| formula | symmetry | functional | result |
|---|---|---|---|
| S₄At₂O₁₅ | No. 1 | r²SCAN+rVV10 | ΔHf -1.08 eV atom⁻¹ |
| C₁₂H₁₀Cu₃N₃₆O₂ | No. 2 | r²SCAN+rVV10 shifted to the HSE06 gap | refractive index n at 27° from [100] (λ = 589 nm) 1.64; refractive index at 589 nm in a direction 37° from the b axis 1.96; refractive index at 589 nm at 9° to the c axis 2.03 |